First-principles data

Formula  Symmetry  System  Functional  Remark  Result
Al2Ge2O7  C2/c  N on O's site, site 8f at 0.1 0.08 0.1  r2SCAN with HSE06 band edges  -  zero phonon line (electron capture at charge 0) 2.82 eV; relaxation energy (electron capture at charge 0) 1.44 eV; mean phonon energy (electron capture at charge 0) 67 meV; lower bound on the Huang Rhys factor (electron capture at charge 0) 21.6; classical barrier to nonradiative capture (electron capture at charge 0) 0.33 eV; emission peak if radiative (electron capture at charge 0) 1.38 eV
Y2Te3  R-3m, No. 166  missing tellurium atom (VTe), Wyckoff site 6c, atomic coordinates 0, 0, 0.22  r2SCAN+rVV10 with HSE06 band edges  further charges may be stable  zero phonon line (electron capture at charge +2) 0.83 eV; relaxation energy (electron capture at charge +2) 0.38 eV; mean phonon energy (electron capture at charge +2) 13 meV; lower bound on the Huang Rhys factor (electron capture at charge +2) 29.1; classical barrier to nonradiative capture (electron capture at charge +2) 0.14 eV; emission peak if radiative (electron capture at charge +2) 0.45 eV